Calculations on MgPbO3 (space group Pnma) (at 5 GPa) with PET-OMAD-S+D3(BJ) (machine-learned potential) yield a relative enthalpy ΔH vs. the R3c polymorph of 106.1 meV atom⁻¹.
With SevenNet-0 (machine-learned potential), we obtain for bismuth scandate (BiScO3) (space group No. 99) (at 5 GPa) a relative enthalpy ΔH vs. the R3c polymorph of 97.44 meV atom⁻¹.